At the optB88-vdW//rev-vdW-DF2 level, the reaction SiH3OC(CH3)(CHC(CH3)(O))* → acac* + SiH3* on Mo(321) (acac: acetylacetonate) (remark: the same calculation in rev-vdW-DF2 missed its lab check; it probably has a faster way to split) shows an energy of the transition state relative to the gas-phase reactant of -3.85 eV. At the r2SCAN+rVV10//rev-vdW-DF2 level, the reaction N2H4* → 2 NH2* on Ru(0001) precovered with 1.9 (EtCp) per nm² (1.59 nm² cell) (remark: the same calculation in rev-vdW-DF2 missed its lab check on clean surfaces' barriers; any barrier to entering the layer is left out) shows an energy of the transition state relative to the gas-phase reactant of -0.94 eV. According to rev-vdW-DF2, the elementary step RhCl(PF3)2* → Rh(PF3)2* + Cl* on H-covered Rh(111) with 5.1 preadsorbed H atoms per nm² (simulation cell of 1.57 nm² in the surface plane) (remark: this method missed its lab check on clean surfaces' barriers) has an energy of the transition state relative to the gas-phase reactant of -3.14 eV and an energy of the transition state less that on the clean surface, both relative to the gas of 0.11 eV.